Computed values

compound, symmetry, case, functional, result
Cr2Ga3Y3O12, Ia-3d, at a temperature of 600 K, r2SCAN+U, lattice contribution to the thermal conductivity 4.6 W/mK; κ_lat without phonon-isotope scattering 4.9 W/mK; κ_lat (grain size 100 nm) 3.3 W/mK; thermal diffusivity due to phonons 1.4 mm²/s; heat capacity at constant volume (Cv) 3.30 MJ/(m³ K); anharmonic phonon line width in % of frequency (heat-capacity-weighted average) 2.8
Zn2SiO4, I-42m, -, r²SCAN, average second-order on-site IFC of Zn atoms 178 N/m; average second-order on-site IFC of Si atoms 742 N/m; average second-order on-site IFC of O atoms 304 N/m
Sr2VO3(PO4), Cm, -, r²SCAN, wavenumber ν̃ of the most intense IR line 842 cm-1; band strength A of the most intense IR absorption 1577 km/mol; sum of infrared (IR) band intensities 8562 km/mol; max. polar LO freq. 1132 cm-1
tetragonal SnF2, -, -, r²SCAN, wavenumber ν̃ of the most intense IR line 370 cm-1; band strength A of the most intense IR absorption 291 km/mol; sum of infrared (IR) band intensities 1227 km/mol; max. polar LO freq. 507 cm-1